First-principles data

Compound, Symmetry, Theory, Volume per atom [Å³ per atom]
Ir1 Mo1 Pt2, "C2/m, No. 12", DFT-r2SCAN, 14.9
BiW2Se3SBr2Cl, C2, HSEsol, 26.2
HgIr2S5, C2/m, DFT-r2SCAN, 20.7
Pt1 Se4, "P21/c, No. 14", r2SCAN+D4, 23.0
Pd2 Sb1 Y1, "I4/mmm, No. 139", DFT-r2SCAN, 19.4
Cl1 Cu1 Mg1 S9 Zn8, "Pmc21, No. 26", r2SCAN+rVV10, 19.7
Ta12TlGe3C6Se6, P-62m, DFT-r2SCAN, 17.6
B8 Bi1 Tl1 Zr5, "P3m1, No. 156", r2SCAN+rVV10, 13.4
As1 Cu1 O4 Zn1, "R3, No. 146", DFT-HSE06, 13.8
Ni4 Pt2 V3, "Immm, No. 71", DFT-r2SCAN, 12.3
Nb2 O11 W2, "C2/m, No. 12", r2SCAN+rVV10, 13.0
Na2TiN2, Ibam, DFT-r2SCAN, 14.6